BrCl3I2Ti2 (space group Pm) / rev-vdW-DF2 / heat of formation: -1.53 eV/atom
stannite-type CZGeSe, Ir substituting for Ge (Ir(Ge)), 1 in 4 / HSE06 hybrid DFT / calculated largest Eg near the Fermi energy: 0.535 eV / calculated occupied-unoccupied gap: 0.000 eV [expt.: undoped Cu2ZnGeSe4 (tetragonal): band gap = 1.63 eV]
Sn2SSeTe2 (space group C2/m) / HSE06 hybrid DFT / density of states N(E) averaged over approximately EF ± 0.4 eV: 0.154 states/eV per atom
Ca2ZnNAs (space group P21/m) / HSE06 hybrid DFT / calculated Eg: 1.50 eV
γ-CuTi-type AgTi, Hf substituting for Ti (Hf(Ti)), 1 in 16 / r2SCAN meta-GGA / ΔE_sub: 0.09 eV
BaGeNi, film with its surfaces parallel to the (001) planes, about 8 Å thick (on the ordered crystal's own axes) / TASK / calculated Eg: 0.00 eV
C5Hf3Zr2 (space group I4/mmm) / SevenNet-0 (machine-learned potential) / bulk elastic modulus: 250 GPa
Cu2GeLaSi (space group I4mm) / r2SCAN meta-GGA / a-axis lattice constant: 4.187 angstrom / unit cell dimension c: 10.01 angstrom
Rb2CdCl2Br2 (space group I4/mmm), neutral Cu interstitial, 35-atom cell / r²SCAN+rVV10 (remark: doubtful) / net spin magnetisation per cell: 0.500 Bohr magnetons / largest local magnetic moment (spin contribution): 0.044 Bohr magnetons
AgGe3La2Zn4 (space group P-4m2), neutral Zn monovacancy (V(Zn)) (site 3 of 3), 30-atom cell, from the pure elements / vdW-DF2 (remark: doubtful: it includes the strain energy of another functional's geometry) / formation energy: -0.51 eV
Cu2MgO8P2 (space group P1), neutral P self-interstitial (P(i)), 26-atom cell / r²SCAN+D4 (remark: doubtful: the moment doesn't fit the electron count, so bands are partly filled on this k-mesh) / calculated largest Eg near the Fermi energy: 2.086 eV / calculated occupied-unoccupied gap: 0.000 eV
Ge2Si4Sn (space group P1), Sb substituting for Sn (Sb(Sn)) (next to 1 Ge, 1 Si and 2 Sn), 1 in 4 / HSE06 hybrid DFT / density of states N(E) averaged over approximately EF ± 0.4 eV: 0.178 states/eV per atom